Within RPBE, Si diffusion along the coincidence interface of Ru(0001) with N-terminated TiN(111) (16:13 supercell match, relative rotation 13.9°, with the strain (0.3% and 0.3%) applied to TiN) (remark: the same calculation in r2SCAN missed its lab check; an idealized interface) is found to have a vacancy-mediated migration barrier of substitutional Si on Ru sites along [2-1-10], as an Si–vacancy pair of 2.01 eV and a vacancy-mediated migration barrier of substitutional Si on Ru sites along [01-10], as an Si–vacancy pair of 2.01 eV.